Calculated properties

Task: estimate the r²SCAN result for wurtzite AlN with Be on 25% of the cation sites and Ti on 25% of the cation sites (stress-free, one quasi-random Al24Be12Ti12N48 cell, single domain) (remark: not checked against measurements; linear only in small strains).
Answer: piezoelectric coefficient e33 2.29 C/m2, piezoelectric coefficient e31 -0.27 C/m2, piezoelectric coefficient e15 0.05 C/m2 and thin-film piezoelectric stress constant e31,f (clamped) -1.65 C/m2

Task: estimate the r2SCAN+rVV10 result for Mg-substituted wurtzite BeO (4.17% cation-site substitution) (0 GPa, Be46Mg2O48 quasirandom supercell, single configuration, one polar domain) (remark: not checked against measurements).
Answer: piezoelectric coefficient e33 0.48 C/m2, piezoelectric coefficient e31 -0.25 C/m2, piezoelectric coefficient e15 -0.09 C/m2 and thin-film piezoelectric stress constant e31,f (clamped) -0.35 C/m2

Task: estimate the r²SCAN result for Y-substituted wurtzite AlN (25% of all cation sites) with substitution limited to every second c-plane cation layer (fully relaxed Al36Y12N48 supercell, single-domain) (remark: not checked against measurements).
Answer: piezoelectric coefficient e33 1.39 C/m2, piezoelectric coefficient e31 -0.50 C/m2, piezoelectric coefficient e15 -0.49 C/m2 and thin-film piezoelectric stress constant e31,f (clamped) -1.07 C/m2

Q: What does r2SCAN+rVV10 give for In-substituted wurtzite AlN (33.3% cation-site substitution) (film orientation (0001), -3% biaxial strain, single quasi-random Al32In16N48 supercell, mono-domain) (remark: not checked against measurements)?
A: The piezoelectric coefficient e33 is 0.86 C/m2, the piezoelectric coefficient e31 is -0.78 C/m2, the piezoelectric coefficient e15 is -0.59 C/m2 and the thin-film piezoelectric stress constant e31,f (clamped) is -1.02 C/m2.